Calculated properties

[r²SCAN+U] V4O5F7 in #1: ∂Eg/∂p = -9.9 meV/GPa, calculated volume deformation potential of the band gap aV = 0.26 eV, calculated volume deformation potential of the minimum direct band gap = 0.04 eV, relative change in magnetic moment per unit volumetric strain, (dM/M)/(dV/V) = 0.11, bulk modulus under hydrostatic loading = 26.3 GPa
[HSE06 hybrid DFT] Y2O2(O2) in #12: calculated band-gap energy = 5.74 eV
[r²SCAN+rVV10] C2H8AgN2O4Re in #2: me* at 19° from b = 6.5 m0, electron m* at 13° relative to [111] = 9.8 m0, electron m* at 10° relative to [10−1] = 14 m0
[r²SCAN+rVV10] La2SbO in P4/nmm: optical reflectivity R at 450 nm = 35 %, optical reflectivity R at 550 nm = 31 %, optical reflectivity R at 633 nm = 24 %, optical reflectivity R at 650 nm = 23 %